crystal; space group; system; theory; remark; net magnetic moment [μB per atom]; experiment
beta-FeB; Pnma; -1.2% biaxial strain in the (100) plane; DFT-PBE; -; 0.6; unstrained FeB (Pnma): saturation moment per atom 0.56 μB (extrapolated to 0 K)
RuNbO4; I-4m2; -; DFT-PBE; doubtful; 0.1; -
MnCsI3; P6_3/mmc; ε_biax = +3% in the (0001) plane, all other strains zero; DFT-HSE06; -; 0.0; -
NiO; R-3m; +2.4% biaxial strain in the (11-20) plane, other dimensions held; DFT-PBEsol; -; 0.0; -
AlIrCoTi; P4mm; -; LAK; -; 0.3; -
NiZrSi2; P4/mmm; using the TiNiSi2 cell parameters; DFT-PBEsol; -; 0.0; -
Sn2Fe4O9F2; C2/m; -; DFT-r2SCAN; -; 0.0; -
FeSrNO2; P4/mmm; (001) plane strained biaxially by -1%; DFT-PBEsol; -; 0.5; -
SnRuSr2O6; C2/m; -; revPBE; -; 0.2; -
GeFe2O4; Fd-3m; spins ferromagnetic; DFT-r2SCAN; -; 1.1; -
Ga4FeMnO8; F-43m; under uniaxial strain of -2.4% in the [110] direction; DFT-PBEsol; not the ground state; 0.6; -
CuCo; P4/nmm; -; DFT-PBE; -; 0.8; -
NiPdPtMn; Pmmm; -; DFT-r2SCAN; -; 1.3; -
AlRuLa2O6; P4/mmm; P = 3 GPa; rev-vdW-DF2; -; 0.0; -
Co8W2NbTi; P3m1; (11-20) plane strained biaxially by +0.75%; DFT-PBEsol; -; 0.2; -
NiLi2Na3O4; Pmn2_1; -; PBE+U; -; 0.0; -